When polar o-Hf0.5Zr0.5O2 with 6.25% of the cations replaced by Gd and 1.56% of the O sites left vacant as compensation ((001) film, ε_xx = ε_yy = -1%, single SQS cell (Hf15Zr15Gd2O63)) is calculated with r²SCAN+rVV10, the ρ is 8.318 g/cm3 and the ω_eff of the polar phonons is 310 cm-1.

We ran r²SCAN+rVV10 on La-doped tetragonal (P42/nmc) Hf0.5Zr0.5O2 with La on 6.25% of cation sites and compensating vacancies on 1.56% of O sites (unstressed, disorder represented by a single Hf15Zr15La2O63 quasirandom cell) (remark: the tetragonal cell is distorted, and is tetragonal only on average; the atoms moved further after the cell was relaxed, which leaves some stress) and found that its ρ is 8.130 g/cm3 and its ω_eff of the polar phonons is 198 cm-1.

When amorphous Ta36Si14N50 (spin-degenerate calculation) is calculated with PBEsol on rescaled r²SCAN cells (remark: not checked against measurements; a learned potential made the glass), the ρ is 10.33 g/cm3.

We ran r²SCAN+rVV10 on polar o-Hf0.5Zr0.5O2 with 3.12% of the cations replaced by Ba and 1.56% of the O sites left vacant as compensation ((111) film, ε_xx = ε_yy = -2%, single SQS cell (Zr16Hf15BaO63)) and found that its ρ is 8.305 g/cm3 and its ω_eff of the polar phonons is 315 cm-1.

When wurtzite AlN with Li on 2.08% of the cation sites and Ti on 4.17% of the cation sites (stress-free, one quasi-random Al45Ti2LiN48 cell) is calculated with r²SCAN+rVV10, the ρ is 3.290 g/cm3, the effective polar-mode frequency perpendicular to the c-axis is 665 cm-1 and the effective polar phonon frequency (∥ c) is 600 cm-1.

When wurtzite Al0.75Sc0.25N containing 16.7 at.% yttrium relative to total cations ((0001) film, ε_xx = ε_yy = 0%, single SQS cell (Al28Sc12Y8N48)) is calculated with r²SCAN+rVV10, the ρ is 3.766 g/cm3, the effective polar-mode frequency perpendicular to the c-axis is 562 cm-1 and the effective polar phonon frequency (∥ c) is 445 cm-1.

We ran r²SCAN+rVV10 on tetragonal (P42/nmc) HfO2 with uncompensated O vacancies on 1.56% of the O sites (in its most stable orientation for a coherent match to the (111) plane of the polar polymorph under +2% biaxial strain, Hf32O63 supercell) (remark: the tetragonal cell is distorted, and is tetragonal only on average) and found that its ρ is 10.428 g/cm3 and its ω_eff of the polar phonons is 234 cm-1.

When randomly placed Ti atoms on Si sites in TiSi [Pnma] (3.1 per 100 lattice sites, or 6% of the Si sites) is calculated with DFT (PBEsol), the mass density is 4.36 g/cm3 and the volume change relative to the perfect crystal with the same number of lattice sites (uncertainty at least 0.5 percentage points) is 1.2 %.

When monoclinic HfO2 (P21/c) (in-plane lattice fixed to the polar phase's (001) plane at -2% biaxial strain, most stable orientation of this phase) is calculated with r²SCAN+rVV10, the ρ is 10.507 g/cm3 and the ω_eff of the polar phonons is 365 cm-1.

When randomly distributed substitutional Cl on N sites in W2N (ditungsten nitride) [No. 141] (defect-to-lattice-site ratio 6.2:100, corresponding to 19% of the nitrogen positions) is calculated with DFT (PBEsol) (remark: the lattice partly rebuilt itself on relaxing; a cell changed shape, which a film might not allow; not fully relaxed), the mass density is 16.7 g/cm3 and the volume change relative to the perfect crystal with the same number of lattice sites (uncertainty at least 0.5 percentage points) is 7.4 %.

When P21/c monoclinic HfO2 with 12.5% Y and 6.25% Ti cation-site substitution and 3.12% compensating O-site vacancies (unstressed, disorder represented by a single Hf26Y4Ti2O62 quasirandom cell) is calculated with r²SCAN+rVV10, the ρ is 9.106 g/cm3 and the ω_eff of the polar phonons is 331 cm-1.

We ran r²SCAN+rVV10 on monoclinic (P21/c) HfO2 with Ti on 12.5% of the cation sites (stress-free, one quasi-random Hf28Ti4O64 cell) and found that its ρ is 9.589 g/cm3 and its ω_eff of the polar phonons is 335 cm-1.

We ran r²SCAN+rVV10 on HfO2 with the monoclinic P21/c structure, Sc acceptors on 6.25% of the cation sublattice, O-site vacancies (1.56%) providing charge compensation (in-plane lattice fixed to the polar phase's (111) plane at -2% biaxial strain, most stable orientation of this phase, one Hf30Sc2O63 special quasirandom structure) (remark: the monoclinic phase is strongly distorted) and found that its ρ is 9.830 g/cm3 and its ω_eff of the polar phonons is 310 cm-1.

We ran r²SCAN+rVV10 on Gd-doped tetragonal (P42/nmc) HfO2 with Gd on 6.25% of cation sites and compensating vacancies on 1.56% of O sites (in-plane lattice fixed to the polar phase's (001) plane at +2% biaxial strain, most stable orientation of this phase, one Hf30Gd2O63 special quasirandom structure) (remark: the tetragonal cell is distorted, and is tetragonal only on average) and found that its ρ is 9.949 g/cm3 and its ω_eff of the polar phonons is 258 cm-1.

We ran DFT (PBEsol) on randomly placed Mo vacancies in Mo3Si [Pm-3n] (3.1 per 100 lattice sites, or 4% of the Mo sites) and found that its mass density is 8.97 g/cm3 and its volume change relative to the perfect crystal with the same number of lattice sites (uncertainty at least 0.5 percentage points) is -1.3 %.

When Na-Y co-doped wurtzite ZnO with 8.33% Na and 8.33% Y on the cation sites (unstressed, disorder represented by a single Zn40Na4Y4O48 quasirandom cell) is calculated with r²SCAN+rVV10, the ρ is 5.374 g/cm3, the effective polar-mode frequency perpendicular to the c-axis is 372 cm-1 and the effective polar phonon frequency (∥ c) is 317 cm-1.

We ran DFT (PBEsol) on randomly distributed substitutional Al on Ni sites in Al3Ni2 [No. 164] (defect-to-lattice-site ratio 12.0:100, corresponding to 30% of the nickel positions) (remark: many defects may have changed form on relaxing) and found that its mass density is 4.09 g/cm3 and its volume change relative to the perfect crystal with the same number of lattice sites (uncertainty at least 0.5 percentage points) is 8.3 %.

We ran r²SCAN+rVV10 on wurtzite GaN with Y on 33.3% of the cation sites ((0001) film at +1% biaxial strain, one quasi-random Ga32Y16N48 cell) and found that its ρ is 5.601 g/cm3, its effective polar-mode frequency perpendicular to the c-axis is 473 cm-1 and its effective polar phonon frequency (∥ c) is 381 cm-1.

When (Sc, Nb) co-doped monoclinic HfO2 (P21/c) with 3.12% Sc and 3.12% Nb on the cation sites (unstressed, disorder represented by a single Hf30ScNbO64 quasirandom cell) is calculated with r²SCAN+rVV10, the ρ is 9.903 g/cm3 and the ω_eff of the polar phonons is 345 cm-1.

When Li-Ti co-doped wurtzite GaN with 2.08% Li and 4.17% Ti on the cation sites (unstressed, disorder represented by a single Ga45Ti2LiN48 quasirandom cell) is calculated with r²SCAN+rVV10, the ρ is 5.965 g/cm3, the effective polar-mode frequency perpendicular to the c-axis is 550 cm-1 and the effective polar phonon frequency (∥ c) is 522 cm-1.

When randomly distributed substitutional P on Si sites in WSi2 (tungsten disilicide) [No. 139] (defect-to-lattice-site ratio 5.8:100, corresponding to 9% of the silicon positions) is calculated with DFT (PBEsol), the mass density is 9.99 g/cm3 and the volume change relative to the perfect crystal with the same number of lattice sites (uncertainty at least 0.5 percentage points) is -0.1 %.

When Al–Sc co-doped polar o-phase HfO2 (Pca2_1) with Al on 6.25% and Sc on 6.25% of cation sites, compensated by vacancies on 3.12% of O sites (unstressed, disorder represented by a single Hf28Al2Sc2O62 quasirandom cell) is calculated with r²SCAN+rVV10, the ρ is 9.706 g/cm3 and the ω_eff of the polar phonons is 241 cm-1.

When Li-Si co-doped wurtzite AlN with 2.08% Li and 4.17% Si on the cation sites (unstressed, disorder represented by a single Al45Si2LiN48 quasirandom cell) is calculated with r²SCAN+rVV10, the ρ is 3.265 g/cm3, the effective polar-mode frequency perpendicular to the c-axis is 675 cm-1 and the effective polar phonon frequency (∥ c) is 617 cm-1.

We ran DFT (PBEsol) on randomly distributed substitutional Al on Zr sites in Al3Zr (zirconium trialuminide) [No. 139] (D0_23 structure, 2.9 defects per 100 lattice sites, i.e. 12% of the Zr sublattice) and found that its mass density is 4.01 g/cm3 and its volume change relative to the perfect crystal with the same number of lattice sites (uncertainty at least 0.5 percentage points) is -0.1 %.